Computed values

Mg2In (P-62m) was studied in DFT-r2SCAN, where its reflectivity at 450 nm equals 83 %, its reflectivity at 550 nm equals 81 %, its reflectivity at 633 nm equals 80 % and its reflectivity at 650 nm equals 79 %.

Within DFT-r2SCAN, HoFe2Si2 (I4/mmm) is found to have a reflectivity at 450 nm of 39 %, a reflectivity at 550 nm of 46 %, a reflectivity at 633 nm of 47 % and a reflectivity at 650 nm of 47 %.

B2 ScMg (Pm-3m) was studied in DFT-r2SCAN, where its reflectivity at 450 nm equals 55 %, its reflectivity at 550 nm equals 58 %, its reflectivity at 633 nm equals 56 % and its reflectivity at 650 nm equals 55 %.

Within DFT-r2SCAN, CaGaGe3 (P2_1/m) is found to have a reflectivity at 450 nm of 49 %, a reflectivity at 550 nm of 47 %, a reflectivity at 633 nm of 46 % and a reflectivity at 650 nm of 46 %.

RhPtZn (Pm) was studied in DFT-r2SCAN, where its reflectivity at 450 nm equals 59 %, its reflectivity at 550 nm equals 65 %, its reflectivity at 633 nm equals 70 % and its reflectivity at 650 nm equals 71 %.

Pd4Pt5Cu (P4/mmm) was studied in DFT-r2SCAN, where its reflectivity at 450 nm equals 68 %, its reflectivity at 550 nm equals 73 %, its reflectivity at 633 nm equals 77 % and its reflectivity at 650 nm equals 77 %.

Within DFT-r2SCAN, CaLa4Zn5 (P4/mmm) is found to have a reflectivity at 450 nm of 62 %, a reflectivity at 550 nm of 62 %, a reflectivity at 633 nm of 60 % and a reflectivity at 650 nm of 60 %.

Co2NiInC (P4/mmm) was studied in DFT-r2SCAN, where its reflectivity at 450 nm equals 35 %, its reflectivity at 550 nm equals 45 %, its reflectivity at 633 nm equals 48 % and its reflectivity at 650 nm equals 48 %.

SrNi4B (P6/mmm) was studied in DFT-r2SCAN, where its reflectivity at 450 nm equals 51 %, its reflectivity at 550 nm equals 54 %, its reflectivity at 633 nm equals 55 % and its reflectivity at 650 nm equals 56 %.

Within DFT-r2SCAN, Ca3Au9Zn2 (Immm) is found to have a reflectivity at 450 nm of 58 %, a reflectivity at 550 nm of 67 %, a reflectivity at 633 nm of 68 % and a reflectivity at 650 nm of 69 %.

Within DFT-r2SCAN, YMgPd4Zn2 (R-3m) is found to have a reflectivity at 450 nm of 42 %, a reflectivity at 550 nm of 58 %, a reflectivity at 633 nm of 67 % and a reflectivity at 650 nm of 68 %.

Hf6MoIr5 (Cmmm) was studied in DFT-r2SCAN, where its reflectivity at 450 nm equals 46 %, its reflectivity at 550 nm equals 49 %, its reflectivity at 633 nm equals 49 % and its reflectivity at 650 nm equals 49 %.

Mg2TaRh5B2 (P4/mbm) was studied in DFT-r2SCAN, where its reflectivity at 450 nm equals 48 %, its reflectivity at 550 nm equals 45 %, its reflectivity at 633 nm equals 46 % and its reflectivity at 650 nm equals 46 %.

CoNi7 (P-6m2) was studied in DFT-r2SCAN, where its reflectivity at 450 nm equals 67 %, its reflectivity at 550 nm equals 71 %, its reflectivity at 633 nm equals 72 % and its reflectivity at 650 nm equals 72 %.

Within DFT-r2SCAN, Pu3Pd4 (R-3) is found to have a reflectivity at 450 nm of 46 %, a reflectivity at 550 nm of 51 %, a reflectivity at 633 nm of 56 % and a reflectivity at 650 nm of 56 %.

Within DFT-r2SCAN, La2Pd6Au (P-3m1) is found to have a reflectivity at 450 nm of 49 %, a reflectivity at 550 nm of 51 %, a reflectivity at 633 nm of 56 % and a reflectivity at 650 nm of 56 %.

Within DFT-r2SCAN, Ba2In3Ge (Cm) is found to have a reflectivity at 450 nm of 54 %, a reflectivity at 550 nm of 51 %, a reflectivity at 633 nm of 50 % and a reflectivity at 650 nm of 50 %.

Pd6Au2Ga (P4_2/mnm) was studied in DFT-r2SCAN, where its reflectivity at 450 nm equals 53 %, its reflectivity at 550 nm equals 60 %, its reflectivity at 633 nm equals 62 % and its reflectivity at 650 nm equals 62 %.

Within DFT-r2SCAN, Sc6P2TeSe3 (C2/m) is found to have a reflectivity at 450 nm of 27 %, a reflectivity at 550 nm of 21 %, a reflectivity at 633 nm of 21 % and a reflectivity at 650 nm of 22 %.

Cu2AuGa (P4/mmm) was studied in DFT-r2SCAN, where its reflectivity at 450 nm equals 56 %, its reflectivity at 550 nm equals 68 %, its reflectivity at 633 nm equals 70 % and its reflectivity at 650 nm equals 70 %.

Within DFT-r2SCAN, BaPdSi2 (Pmmn) is found to have a reflectivity at 450 nm of 41 %, a reflectivity at 550 nm of 41 %, a reflectivity at 633 nm of 41 % and a reflectivity at 650 nm of 41 %.

HoRh6Ge4 (P-6m2) was studied in DFT-r2SCAN, where its reflectivity at 450 nm equals 51 %, its reflectivity at 550 nm equals 49 %, its reflectivity at 633 nm equals 55 % and its reflectivity at 650 nm equals 56 %.

Within DFT-r2SCAN, Fe5Zn2Ga (I4/mmm) is found to have a reflectivity at 450 nm of 55 %, a reflectivity at 550 nm of 59 %, a reflectivity at 633 nm of 62 % and a reflectivity at 650 nm of 62 %.

Cu3Ag2Au4 (C2/m) was studied in DFT-r2SCAN, where its reflectivity at 450 nm equals 51 %, its reflectivity at 550 nm equals 65 %, its reflectivity at 633 nm equals 78 % and its reflectivity at 650 nm equals 82 %.

LiY2Os (Fm-3m) was studied in DFT-r2SCAN, where its reflectivity at 450 nm equals 44 %, its reflectivity at 550 nm equals 50 %, its reflectivity at 633 nm equals 50 % and its reflectivity at 650 nm equals 50 %.

Within DFT-r2SCAN, Sr2Pd4InAs3 (P-4m2) is found to have a reflectivity at 450 nm of 23 %, a reflectivity at 550 nm of 57 %, a reflectivity at 633 nm of 60 % and a reflectivity at 650 nm of 61 %.

MgPtGa5 (P4/mmm) was studied in DFT-r2SCAN, where its reflectivity at 450 nm equals 74 %, its reflectivity at 550 nm equals 69 %, its reflectivity at 633 nm equals 75 % and its reflectivity at 650 nm equals 76 %.

Within DFT-r2SCAN, La2Cu4AuSi3 (P-4m2) is found to have a reflectivity at 450 nm of 49 %, a reflectivity at 550 nm of 47 %, a reflectivity at 633 nm of 52 % and a reflectivity at 650 nm of 54 %.

AgIr2S4 (Fd-3m) was studied in DFT-r2SCAN, where its reflectivity at 450 nm equals 35 %, its reflectivity at 550 nm equals 31 %, its reflectivity at 633 nm equals 28 % and its reflectivity at 650 nm equals 27 %.

Sc6As2SeS3 (C2/m) was studied in DFT-r2SCAN, where its reflectivity at 450 nm equals 25 %, its reflectivity at 550 nm equals 23 %, its reflectivity at 633 nm equals 20 % and its reflectivity at 650 nm equals 21 %.

Ca2Au3Si (Pmm2) was studied in DFT-r2SCAN, where its reflectivity at 450 nm equals 48 %, its reflectivity at 550 nm equals 47 %, its reflectivity at 633 nm equals 52 % and its reflectivity at 650 nm equals 53 %.

Within DFT-r2SCAN, ZrRh3B (Pm-3m) is found to have a reflectivity at 450 nm of 63 %, a reflectivity at 550 nm of 45 %, a reflectivity at 633 nm of 45 % and a reflectivity at 650 nm of 45 %.